First-principles data

[an optimally tuned hybrid (PBE-based)] Cs2I6LiSc [Fm-3m, cubic]: tuned share of exact exchange at short range = 47.1 %, spread of the Wannier function that it's tuned on = 2.65 Å²
[an optimally tuned hybrid (PBE-based)] Ba3In2O5Cl2 [I4/mmm]: tuned share of exact exchange at short range = 22.7 %, spread of the Wannier function that it's tuned on = 1.43 Å²
[an optimally tuned hybrid (PBE-based)] AsNaTe2 [Cc, monoclinic]: tuned share of exact exchange at short range = 35.7 %, spread of the Wannier function that it's tuned on = 3.05 Å²
[an optimally tuned hybrid (PBE-based)] CaHfO3 [R3c, rhombohedral]: tuned share of exact exchange at short range = 27.8 %, spread of the Wannier function that it's tuned on = 1.13 Å²
[an optimally tuned hybrid (PBE-based)] cubic BaO3Sn: tuned share of exact exchange at short range = 24.7 %, spread of the Wannier function that it's tuned on = 1.47 Å²
[an optimally tuned hybrid (PBE-based)] Ag3Bi2Cs3 [R-3m, rhombohedral]: tuned share of exact exchange at short range = 28.9 %, spread of the Wannier function that it's tuned on = 5.08 Å²
[an optimally tuned hybrid (PBE-based)] AuLi3Na2S3 [C2/m, monoclinic]: tuned share of exact exchange at short range = 41.6 %, spread of the Wannier function that it's tuned on = 1.96 Å²
[an optimally tuned hybrid (PBE-based)] tetragonal BiIO: tuned share of exact exchange at short range = 34.7 %, spread of the Wannier function that it's tuned on = 3.27 Å²
[an optimally tuned hybrid (PBE-based)] Ba3Hf2O7 [I4/mmm, tetragonal]: tuned share of exact exchange at short range = 24.8 %, spread of the Wannier function that it's tuned on = 1.73 Å²
[an optimally tuned hybrid (PBE-based)] GeO6Si2 [I-42d, tetragonal]: tuned share of exact exchange at short range = 36.1 %, spread of the Wannier function that it's tuned on = 1.34 Å²
[an optimally tuned hybrid (PBE-based)] Mg5SSe3Te [P1, triclinic]: tuned share of exact exchange at short range = 44.2 %, spread of the Wannier function that it's tuned on = 2.78 Å²
[an optimally tuned hybrid (PBE-based)] Li2O4SrTi [I-42m, tetragonal]: tuned share of exact exchange at short range = 26.2 %, spread of the Wannier function that it's tuned on = 1.21 Å²
[an optimally tuned hybrid (PBE-based)] TlSe-type InS2Tl [I4/mcm, tetragonal]: tuned share of exact exchange at short range = 23.3 %, spread of the Wannier function that it's tuned on = 3.01 Å²
[an optimally tuned hybrid (PBE-based)] LuO8RbW2 [C2/c, monoclinic]: tuned share of exact exchange at short range = 23.5 %, spread of the Wannier function that it's tuned on = 1.27 Å²
[an optimally tuned hybrid (PBE-based)] Ca2Li2O4Sr [R-3m, rhombohedral]: tuned share of exact exchange at short range = 28.4 %, spread of the Wannier function that it's tuned on = 1.26 Å²
[an optimally tuned hybrid (PBE-based)] Cl3Cs3I6Sb2 [P-3m1, trigonal]: tuned share of exact exchange at short range = 41.3 %, spread of the Wannier function that it's tuned on = 2.94 Å²
[an optimally tuned hybrid (PBE-based)] AgAuF6 [Ia-3, cubic]: tuned share of exact exchange at short range = 31.3 %, spread of the Wannier function that it's tuned on = 1.80 Å²